formula & space group & system & experimental value & theory & result \\
\hline
La2Pd4Al3Si & P-4m2 & - & - & GAM & D(E) averaged from about 0.4 eV below to about 0.4 eV above EF 0.682 states/eV per atom \\
HfAs & R3m & substitutional Ta impurity at the Hf site (site 2 of 2), 1 out of 14 & - & SOGGA & D(E) averaged from about 0.4 eV below to about 0.4 eV above EF 0.365 states/eV per atom \\
ZrNi6Ge6 & P-31m & neutral Ge vacancy (site 2 of 3), cell size N_atoms = 39 & - & hybrid DFT (HSE06) & D(E) averaged from about 0.4 eV below to about 0.4 eV above EF 0.458 states/eV per atom \\
SrMg2Pt & R3m & substitutional In impurity at the Mg site (site 2 of 2), x_In = 6.25% & - & MS-B86bl & D(E) averaged from about 0.4 eV below to about 0.4 eV above EF 0.545 states/eV per atom \\
Sr2Zn4GeSi3 & P-4m2 & - & - & DFT (PBEsol) & D(E) averaged from about 0.4 eV below to about 0.4 eV above EF 0.200 states/eV per atom \\
Pt3Pb7 & Im-3m & - & - & DFT (PBEsol) & D(E) averaged from about 0.4 eV below to about 0.4 eV above EF 0.490 states/eV per atom \\
Co3Ni8 & C2/m & substitutional Zn impurity at the Co site (next to 4 Co and 8 Ni), x_Zn = 16.7% & - & DFT (r2SCAN) & D(E) averaged from about 0.4 eV below to about 0.4 eV above EF 0.976 states/eV per atom; spin polarization P close to the Fermi level -70.42 %; total spin magnetic moment of the cell 20.12 Bohr magnetons; maximum local spin moment 1.980 Bohr magnetons \\
Ba2LaTi3O9 & P2/m & Hf substituting for Ti (site 2 of 2), 1 in 6 & - & hybrid DFT (HSE06) & D(E) averaged from about 0.4 eV below to about 0.4 eV above EF 0.204 states/eV per atom \\
Mg4NiZn & Fmmm & Au substituting for Zn, 1 in 4 & - & HISS & D(E) averaged from about 0.4 eV below to about 0.4 eV above EF 0.310 states/eV per atom \\
D03 Fe3Ga & - & - & ordered moment = 2.18 μB (for Fe, 298 K, site D) & BLYP & D(E) averaged from about 0.4 eV below to about 0.4 eV above EF 1.018 states/eV per atom; spin polarization P close to the Fermi level -38.31 %; maximum local spin moment 2.378 Bohr magnetons \\
Pd6Cu2Ge & C2/m & substitutional Bi impurity at the Ge site, 1 out of 4 & - & DFT (r2SCAN) & D(E) averaged from about 0.4 eV below to about 0.4 eV above EF 0.538 states/eV per atom \\
MgSc6Cu5 & Cmmm & - & - & hybrid DFT (HSE06) & D(E) averaged from about 0.4 eV below to about 0.4 eV above EF 0.577 states/eV per atom \\
cubic quadruple perovskite LaMn7O12 & - & substitutional Co impurity at the Mn site (4-fold site), 1 out of 14 & - & DFT (PBEsol) & D(E) averaged from about 0.4 eV below to about 0.4 eV above EF 0.446 states/eV per atom; spin polarization P close to the Fermi level -20.66 %; total spin magnetic moment of the cell 50.66 Bohr magnetons; maximum local spin moment 3.445 Bohr magnetons \\
hexagonal WC & P-6m2 & - & - & hybrid DFT (HSE06) & D(E) averaged from about 0.4 eV below to about 0.4 eV above EF 0.094 states/eV per atom \\
Ba2Pd6AlB & C2/m & - & - & N12 & D(E) averaged from about 0.4 eV below to about 0.4 eV above EF 0.431 states/eV per atom \\
Co2ZrSi2 & I4/mmm & substitutional Hf impurity at the Co site, 1 out of 10 & - & r²SCAN+rVV10 & D(E) averaged from about 0.4 eV below to about 0.4 eV above EF 0.501 states/eV per atom \\